Computed values

r²SCAN+rVV10 run on freestanding HfO2 membrane with (101) faces and 8 cation layers, derived from the polar oIII polymorph (Pca2_1), polar axis: c, adsorbate: O as peroxide, atoms added per face per cell: 1, cell area: 36 Å² (remark: not checked against measurements; it may have no barrier to the lower form; only metastable) finished: spacing between cation layers 1 and 2 (counted from the polarization's positive face) = 1.478 Å, spacing between cation layers 2 and 3 (counted from the polarization's positive face) = 1.965 Å, spacing between cation layers 3 and 4 (counted from the polarization's positive face) = 1.734 Å, spacing between cation layers 4 and 5 (counted from the polarization's positive face) = 1.830 Å, spacing between cation layers 5 and 6 (counted from the polarization's positive face) = 1.857 Å, spacing between cation layers 6 and 7 (counted from the polarization's positive face) = 1.909 Å